DFT results

With r²SCAN+rVV10, we obtain for Ta_5/ML-WS2 (ML = monolayer) (most stable 3D or vertical isomer) a shortest Ta-Ta distance within the cluster of 2.50 Å, a shortest distance to a surface S atom of 2.31 Å, a net Bader charge on the cluster of 2.38 e, a net Hirshfeld spin moment on the cluster of 0.6 μB and an adhesion energy against the free cluster frozen in this shape (positive if bound) of 5.22 eV.